Calculated properties

Mg₂SnSiO₆ [R3, #146] / PBE / CBM effective mass: 0.37 mₑ
HfNbSe4 [P2/m] / PBE+D3(BJ) / N(E) within ~0.2 eV of EF: 0.422 states/eV per atom
Fe4Co6MnNi5 [Fmmm] / MEAM (force field) / bulk modulus: 200 GPa
CoNiAl2 [P21] / r2SCAN / N(E) within ~0.4 eV of EF: 0.651 states/eV per atom
Pt₂SiGe [Pmc2₁, #26] / PBEsol / N(E) within ~0.4 eV of EF: 0.252 states/eV per atom / PtSi–PtGe mixing energy (Pnma endmembers as reference): 14.10 meV per atom
InGaNSb [R3m] / PBEsol (remark: doubtful) / mean carrier speed at the Fermi energy: 4.490 10⁵ m/s
hafnium titanium silicide HfTiSi₂ [P2₁/m, #11], scandium atom occupying a hafnium lattice site (Sc_Hf), 25% Sc-doped, at a (001) biaxial strain of -0.8% (ordered structure's axes) / SCAN / N(E) within ~0.4 eV of EF: 0.370 states/eV per atom
SnSSe [Imma, #74], neutral tin self-interstitial (Snᵢ), 24-atom simulation cell, with respect to the elemental phases / r2SCAN+rVV10 (remark: doubtful: it includes the strain energy of another functional's geometry) / formation energy E_f: 0.4 eV